First-principles data

r²SCAN run on monoclinic SnPb2Ge2Si [Cm] finished: density of states within about 0.4 eV of the Fermi energy = 0.158 states/eV per atom, mixing energy relative to SnGe4Si and SnPb4Si in the Cm structure = 67.91 meV per atom
HSE run on orthorhombic Nb2WMo3 [Cmmm] (remark: doubtful: it includes the strain energy of another functional's geometry) finished: formation energy = -0.12 eV/atom
PET-OMat-S (machine-learned potential) run on trigonal HfZr3NbS10 [P3m1], Sb substitutional on S (SbS) (site 7 of 10), on 1 of 30 sublattice sites (remark: doubtful: it includes the strain energy of another functional's geometry) finished: substitutional energy = 3.19 eV
r²SCAN+D3(BJ) run on monoclinic SbVS4 [C2/m], 2D sheet, 1-layer-thick film finished: density of states within about 0.2 eV of the Fermi energy = 0.320 states/eV per atom, DOS spin polarization near E_F = 80.47 %, max. atomic spin moment m_s = 1.619 Bohr magnetons
OFR2 run on hexagonal V3S4 [P63/m], Cl substitutional on S (Cl(S)) (4-fold site), doped with 6.25% chlorine finished: density of states within about 0.4 eV of the Fermi energy = 0.493 states/eV per atom
rVV10 run on monoclinic VMn2Se3 [Pm], neutral Mn interstitial (Mn(i)), 24 atoms/cell (remark: doubtful: the moment doesn't fit the electron count, so bands are partly filled on this k-mesh) finished: calculated energy separation between the highest filled and lowest empty states = 0.000 eV
r²SCAN+rVV10 run on Rh [Fm-3m], Ni substituting for Rh, 1 in 27 finished: density of states within about 0.4 eV of the Fermi energy = 1.378 states/eV per atom
HSE run on Ca2GeS4 [Fddd], (001) surface, 11.3 Å film finished: calculated smallest direct gap = 3.288 eV
r²SCAN run on Sr2Sc2O5 [C2/m], (010) surface, 4.1 Å film finished: γ_surf = 1.06 J m⁻²
GGA-PBEsol run on trigonal Hf3Ti3C2N4 [P3m1] finished: density of states within about 0.4 eV of the Fermi energy = 0.312 states/eV per atom
HSE run on tetragonal Sr2MgGa7 [P-4m2] finished: density of states within about 0.4 eV of the Fermi energy = 0.214 states/eV per atom
HSE12 run on orthorhombic TaNbMo2 [Cmm2], (010) slab, 6.9 Å thin film finished: vacuum work function = 4.86 eV
HSE run on orthorhombic Ga2Al3P3Sb2 [Imm2], neutral P-on-Ga antisite defect (PGa), 30-atom supercell, referenced to the pure elements (remark: doubtful: it includes the strain energy of another functional's geometry) finished: energy of formation = 2.69 eV
HSE run on trigonal Co2Ni7 [P-31m], (11-20) slab, 6.4 Å thin film finished: calculated band gap E_g = 0.00 eV
WC run on orthorhombic In3PAs2 [Imm2], (100) slab, 6.4 Å thin film finished: electron affinity (EA) = 4.44 eV
GGA-PBEsol run on monoclinic CoNiCu4 [Cm], (010) slab, 4.9 Å thin film finished: density of states within about 0.2 eV of the Fermi energy = 0.851 states/eV per atom, DOS spin polarization near E_F = -59.47 %, max. atomic spin moment m_s = 1.799 Bohr magnetons
HSE run on rhombohedral Ru2Pt3 [R-3m], (10-11) slab, 9.4 Å thin film finished: calculated band gap E_g = 0.00 eV
r²SCAN run on monoclinic Zr2TiPt2Ni [P21/m] finished: density of states within about 0.4 eV of the Fermi energy = 0.706 states/eV per atom
r²SCAN+D4 run on monoclinic InGaAlTe3 [Cm] (remark: doubtful: it includes the strain energy of another functional's geometry) finished: formation energy = -0.44 eV/atom
r²SCAN run on Sr2Pd2Ga, (100) film, about 10 Å thick (on the ordered crystal's own axes) finished: calculated band gap E_g = 0.00 eV
GGA-PBEsol run on A15 V3Al, Mo substitutional on Al (Mo(Al)), on 1 of 8 sublattice sites finished: substitutional energy = 0.01 eV
GGA-PBEsol run on CuCo3Ni2S8 [R3m], neutral Cu-on-Ni antisite (6-fold site), 28-atom cell finished: density of states within about 0.4 eV of the Fermi energy = 0.540 states/eV per atom
HSE06+D3(BJ) run on monoclinic ZrSSe [Pm], Ta substitutional on Zr (TaZr) (next to 4 S and 2 Se), on 1 of 8 sublattice sites (remark: doubtful) finished: net magnetic moment of the simulation cell (spin only) = 0.500 Bohr magnetons, max. atomic spin moment m_s = 0.192 Bohr magnetons
GGA-PBEsol run on hexagonal CaYRh4Sn2 [P-6m2] finished: density of states within about 0.2 eV of the Fermi energy = 0.661 states/eV per atom, G_H = 42.17 GPa, Young's modulus E in the Hill approximation = 109.6 GPa, elastic tensor component C11 = 192.4 GPa, elastic tensor component C12 = 91.83 GPa, elastic tensor component C13 = 53.26 GPa